Simulation summary

PBE0 gives ordered Ga0.5Sc0.5N (P-4m2) a computed smallest valence-to-conduction band gap at the same k-point of 4.775 eV.
r²SCAN+rVV10 gives ordered In0.5Ga0.5Te (R3m) a computed smallest valence-to-conduction band gap at the same k-point of 0.595 eV.
LAK gives Al2PSb (R3m) a computed smallest valence-to-conduction band gap at the same k-point of 0.981 eV.
HSE06@PBE gives ordered InGa0.5Al0.5S3 (Cm) a computed smallest valence-to-conduction band gap at the same k-point of 2.464 eV.
PBEsol predicts that Pb2TeSeO6 (Pm) (constrained to the Ba2TeSeO6 lattice) has a computed smallest valence-to-conduction band gap at the same k-point of 2.474 eV.
r2SCAN predicts that ordered Hf0.4Zr0.6O2 (I4/mmm) (biaxially strained by +3% in the (001) plane, cell otherwise fixed) has a computed smallest valence-to-conduction band gap at the same k-point of 3.486 eV.
HSEsol predicts that a sheet of MoSeTe has a computed smallest valence-to-conduction band gap at the same k-point of 1.949 eV.
HSE06@PBE gives Ga4TeSe3 (P3m1) (+0.75% uniaxial strain along [1-100]) a computed smallest valence-to-conduction band gap at the same k-point of 1.019 eV.